Simulation summary

- monoclinic HfO2 (space group P21/c), Tc on Hf's site, net spin 2 μB at charge -1 and 1 μB at charge -2: DD-r2SCAN + one-dimensional multiphonon theory with HSE06 coupling (remark: such values missed their lab check badly, and real capture can be far faster) direct nonradiative multiphonon electron capture cross section at T = 300 K, initial charge state -1 1e-17 cm²
- amorphous SiO2 with 4.1 OH per nm², etch step (*O)2Si(OH)2 + H2O(g) + H2O(g) → (*O)Si(OH)3 + *OH + H2O(g) (H2O breaking the Si-O back bond, with a second H2O as the proton's relay; once the site has reacted with 1 H2O), at the Si that starts bonded to O at 1.61, O at 1.63, O at 1.63 and O at 1.63 Å, whose 1.63 Å bond breaks, 1.45 nm² cell: HSE06-D3(BJ)//r2SCAN+rVV10 with a CCSD(T) cluster correction (remark: not checked against measurements; one patch of a glass that a learned potential made; one site of one small amorphous model; the surface is metastable, as it has a lower form) E<sub>coads</sub> (both molecules before reaction, negative when bound) -1.29 eV, E(separated products) − E(separated reactants) -0.20 eV, reaction energy from separated reactants to adsorbed products -0.67 eV, energy required to desorb the volatile reaction product 0.47 eV